PBEsol predicts that Nb2VFe3Ir3Ni3 (P-1) (remark: doubtful) has a formation energy from the elements of -0.33 eV atom⁻¹.